Calculated properties

1. YNi2Sb2 in P4/nmm, #129: r2SCAN permittivity at 633 nm (ε1) 0.14, permittivity at 633 nm (ε2) 19
2. CeBr4 in C2/m, #12: r²SCAN+SOC valence spin splitting 0.00 meV, valence spin splitting coefficient α 0.00 eV Å, conduction spin splitting 0.00 meV, conduction spin splitting coefficient α 0.00 eV Å
3. La8Co3Ir in Cm, #8: r2SCAN theoretical band gap 0.00 eV
4. TlHF2 in I4/mcm, #140: HSE06 theoretical band gap 4.61 eV
5. SrAu3Al2 in Pnma: r2SCAN states at Fermi level with spin-orbit coupling 0.39 per eV per atom
6. Ca3MgNp2N6 in C2/m, #12: r2SCAN volume 14.2 Å³ per atom
7. Pd4Cu3Al2 in P-3m1, #164: r2SCAN unscreened plasma energy of free electrons 6.08 eV, least unscreened plasma energy over polarisations 4.16 eV, lowest plasmon 15.01 eV, plasmonic quality −ε1/ε2 at 633 nm 0.95, sunlight absorbed by an opaque piece 30 %, daylight through a 10 nm film 36 %
8. V2Fe3 in I4/mmm, #139: r2SCAN site moments (V) -1.41 μB
9. CrVO3 in P1: r²SCAN+U formation energy -2.44 eV per atom
10. LaNiSi3 in Cmmm, #65: r2SCAN formation energy -0.64 eV per atom
11. RaGa2Br6 in R3, #146: r²SCAN+rVV10 electron density of states mass 1.5 m_e, effective density of conduction states at 300 K 4.5e+19 per cm³, distance to the next conduction band 0.81 eV, hole mass 2.6 m_e, hole density of states mass 8.1 m_e, effective density of valence states at 300 K 5.8e+20 per cm³
12. Ra2OsO4 in I4/mmm: r2SCAN volume 16.4 Å³ per atom